{"compound": "monoclinic Ga2Al3As3Sb2", "space_group": "Cm, no. 8", "method": "PBE", "minimum optical phonon frequency ω_min at the Γ point (imaginary modes negative) [cm^-1]": 55.85}
{"compound": "monoclinic Mo2S3Se", "space_group": "C2/m, no. 12", "system": "nanosheet, 2-layer-thick film", "method": "PBE+D3(BJ)", "electron affinity χ [eV]": 4.44}
{"compound": "NiSi2", "space_group": "Fm-3m", "system": "In substituting for Si, 1 in 16", "method": "PBEsol", "electronic density of states near the Fermi level (within about 0.4 eV) [states/eV per atom]": 0.288}
{"compound": "In2Al3SbAs4", "space_group": "P1", "system": "neutral Al vacancy (site 1 of 3), 30-atom cell, from the pure elements", "method": "PET-OMat-S (machine-learned potential)", "E_f [eV]": 1.84}